When W₃MoO₁₂ (Pmm2) is calculated with GGA-PBEsol (remark: doubtful), the electron effective mass is 0.23 m_0.

When GaNbO₄ (Pmc2₁) is calculated with GGA-PBE (remark: doubtful), the electron effective mass is 2.33 m_0.

When GeSi2N4 (Imma) (-1.6% biaxial strain in the (001) plane) is calculated with GGA-PBEsol, the electron effective mass is 0.32 m_0.

We ran GGA-PBEsol on Mg₃SeTe₂ (Imm2) and found that its electron effective mass is 0.18 m_0.

We ran PBE+D3(BJ) on Sn₂Pt₂S₇Se (Cm) (+3% uniaxial strain along [100]) and found that its electron effective mass is 0.51 m_0.

We ran GLLB-SC on InGa₅N₆ (Cm) (+1% uniaxial strain along [100]) and found that its electron effective mass is 0.16 m_0.

When InGaAlN₃ (Imm2) is calculated with r²SCAN, the electron effective mass is 0.18 m_0.

When Cu2InAlO4 (C2/m) (+0.5% biaxial strain in the (001) plane) is calculated with AM05, the electron effective mass is 0.52 m_0.

When Y₄GaN₅ (R3m) is calculated with GGA-PBEsol, the electron effective mass is 0.22 m_0.

When SnSi5C6 (R3) (+0.8% biaxial strain in the (0001) plane) is calculated with PBE+D3(BJ), the electron effective mass is 0.37 m_0.

When a 2D sheet of Sn₂SeTe is calculated with LDA (remark: doubtful), the electron effective mass is 0.11 m_0.

When Zr₃Sn₃N₈ (Imm2) is calculated with optB88-vdW, the electron effective mass is 0.22 m_0.

We ran PBE+D3(BJ) on beta-Mg₂P₂O₇ (+1.6% biaxial strain in the (001) plane, other dimensions held) and found that its electron effective mass is 0.45 m_0.

As measured, ZnS (phase not stated) has an electron mass of 0.27 m_e (300 K, zincblende and wurtzite not distinguished). We ran GLLB-SC on ZnS (P3m1) and found that its electron effective mass is 0.20 m_0.

When ScAl₃N₄ (Cm) is calculated with r²SCAN (remark: doubtful), the electron effective mass is 0.35 m_0.

We ran GGA-PBEsol on Ba₃AlAs₃ (Cmce) and found that its electron effective mass is 0.63 m_0.